Simulation summary

Calculations on Mn2FeTe3 [R-3c] (at 2 GPa) with revPBE yield a density of states N(E) averaged over approximately EF ± 0.4 eV of 1.046 states/eV per atom, a near-EF spin polarization of -33.82 % and a maximum local spin moment of 2.575 μB.
Calculations on Y2Ni8GaAl [Cmmm, No. 65] (+0.5% equibiaxial strain in (010)) with optB88-vdW yield a density of states N(E) averaged over approximately EF ± 0.4 eV of 0.641 states/eV per atom.